Calculated properties

According to harmonic transition-state theory on RPBE//rev-vdW-DF2, the step SiHCl3* → SiHCl2* + Cl* on Cl-precovered CoSi(100) (Co/Si termination, 8.5 Cl nm⁻²) (1.17 nm² of surface per periodic cell) (remark: the surface itself rearranges; the saddle has no imaginary mode on a rigid slab; the layer rearranges into a higher form than its reference, and a lower one may exist; the reactant is unbound in this method, so this means little) has a log10(k_f/s⁻¹) at 200 °C of -35.1, a log10(k_f/s⁻¹) at 300 °C of -27.1 and a log10(k_f/s⁻¹) at 400 °C of -21.4. At the PBEsol level, the band of the O-H stretch of weakly hydrogen-bonded OH bonded to Si (the lower in wavenumber of 2 such; one mode per cell) at the reacting site after the step O-Ru(C5H5)* + H2O + H2O → O-Ru(OH)* + CpH + H2O (earlier: RuCp2 binds at O-H and loses Cp as CpH) on α-cristobalite SiO2(101) with 4.9 single silanols per nm² (1.6 nm² cell) (remark: such values missed their lab check in r2SCAN+rVV10; the product may have lower forms) shows a harmonic wavenumber of 3520 cm⁻¹.